| Compound | Symmetry | Case | Method | Remark | Result |
|---|---|---|---|---|---|
| La$_2$Si$_2$O$_7$ in non-crystalline form | - | reaction Si-O + CH3OH → Si-OCH3 + H-O of one molecule with one Si-O bond, attack at the Si of one SiO4 unit, 1.66 Å bond taken as typical, leaving O shared by 2 Si with a bridging angle of 118° | rev-vdW-DF2 on r²SCAN+rVV10 geometries | not checked against measurements; a learned potential made the glass; other bonds change too; the search is unsure in glasses with a metal | reactant complex energy with respect to the isolated molecule and the empty glass 1.49 eV |
| dissociation of adsorbed SiHF into adsorbed SiH and F on the Si/Ti-terminated Ti$_5$Si$_3$(0001) surface | - | - | rev-vdW-DF2 | not checked against measurements; the program warned about an electronic state | ΔE$_{rxn}$ (species adsorbed separately) -0.95 eV |
| As on Ga's site near the interface of Al2O3 on As-terminated In0.5Ga0.5As(001) | - | 5.4 Å into the In0.5Ga0.5As from interface 2, the lower As-terminated (001) face of In0.5Ga0.5As against Al2O3, at a site bonded to 4 As | HSE | one site in one model | M$_{tot}$ (spin) for charge state +2 0.00 μ_B; shortest bond length of the As atom, to As, charge state +2 2.491 Å; IAO charge on the arsenic atom (q = +2) 0.32 e |
| amorphous Ga-Zn oxide (Ga:Zn = 1:1) | - | O atom (bonded to 1 Ga and 2 Zn; 3.28 Å from the defect) at interstitial H (charge -1; as a hydroxyl; nearest metals Zn at 2.5 Å, Ga at 2.5 Å, Zn at 2.5 Å, Ga at 2.6 Å and Ga at 3.0 Å) | HSE06 on r²SCAN geometries | such values missed their lab check; a learned potential made the glass; metals trap two of the electrons; includes a lasting rearrangement of the glass | ¹⁷O quadrupolar coupling constant C_Q 5.25 MHz |
| the transition state of the gas-phase protolysis Rh(EtCp)(CO)2 + HCOOH → Rh(HCOO)(CO)2 + EtCpH | - | singlet path; EtCpH: 1-ethylcyclopentadiene | ωB97X-D3(BJ) | - | absolute frequency of the imaginary mode 1471 1/cm; Hirshfeld partial charge summed over the first reactant's atoms 0.08 e |
| alpha-quartz SiO2 | P3221 | vacancy of Si next to interstitial H, net spin 1 μB at charge 0 and 0 μB at charge -1, in a metastable form at charge 0 and -1 | DD-r²SCAN | - | transition level ε(-1/0) measured from the VBM 4.86 eV; transition level ε(-1/0) measured down from the CBM 5.72 eV |
| Si$_2$N$_2$O in non-crystalline form | - | reaction Si-N + CH3OH → Si-OCH3 + H-N of one molecule with one Si-N bond, at one 1.72 Å bond picked for a low transition state, with the attacked Si bonded to 1 O and 3 N, and the leaving N to 3 Si at angles of 87° and 122° to the bond, in the product | r²SCAN+rVV10 | a learned potential made the glass; the attacked bond doesn't fully break | distance of the departing nitrogen atom from the attacked silicon atom 1.86 Å; distance of the molecule's oxygen atom from the attacked silicon atom 1.71 Å; O(molecule)–H(transferred) distance 2.21 Å; distance between the leaving-group nitrogen and the transferring hydrogen 1.03 Å |
| adsorbed Mn monomer on Mo(110) stretched biaxially by 1.5% | - | - | r²SCAN+rVV10 | this method missed its lab check on metal adatoms | E$_{ads}$ (vs. isolated atom, negative = bound) -3.315 eV |
| cubic boron nitride | - | Cr substitutional on B (Cr$_{\mathrm{B}}$), charge +1, spin 1, about Td symmetry, nucleus: B with 4 N at 1.54 to 1.57 Å, 2.62 Å from the atom with the most spin, mean of 12 alike | DD-PBE0 on HSE06 geometries | - | ¹¹B isotropic HFCC 7.14 MHz; ¹¹B anisotropic hyperfine constant b (A∥ = a + 2b) 1.59 MHz; nuclear quadrupole coupling constant of ¹¹B -0.43 MHz; net spin within the atom's Voronoi cell 0.011 electrons |
| gaseous VCl3(NHtBu)⁻ | - | triplet, anion of: (tert-butylamido)trichlorovanadium | ωB97X-D3(BJ) | - | min. V-Cl distance (centre to ligand) 2.278 Å; center-to-ligand d$_{max}$(V–Cl) 2.289 Å; distance between the vanadium and nitrogen atoms 1.857 Å; smallest Cl–V–Cl bond angle 108 deg; largest Cl–V–Cl bond angle 113 deg; Cl-V-N bond angle (min.) 99 deg |
| the aqueous oxidation of the Ga-As bond of Ga(OH)2(H2O)-AsH2 (a cluster model of GaAs) by H2O2 | - | 1 further explicit water, etchant at 1 mol/L, multistep oxidation | PBE0-D3(BJ)/SMD//B3LYP-D4 | this method missed its lab check; the change with temperature is unreliable; B3LYP-D4 and ωB97M-V disagree, so the saddle may be misplaced; the metal has fewer neighbors than in many solids, so may react far more easily than its film; the metal may hold too few waters; ωB97M-V's barriers on metals are below measured ones | per-bond log10 TST rate (rate in s⁻¹) for 1 M etchant at T = 80 °C -3.1 |
| [Ba(C$_6$H$_4$O$_2$)(OH)(H$_2$O)$_6$]− in water | - | distorted capped square antiprismatic, singlet, ligand bound by 2 phenolic O; ligand, in any protonation state: catecholate | ωB97M-V/SMD//B3LYP-D4 with no outer waters | - | E(HOMO) -7.005 eV; lowest virtual orbital energy ε$_L$ (possibly a diffuse state) 0.407 eV; gas-to-solution transfer energy (continuum solvent model) -385.8 kJ/mol; total dipole moment (COM origin) 18.38 D |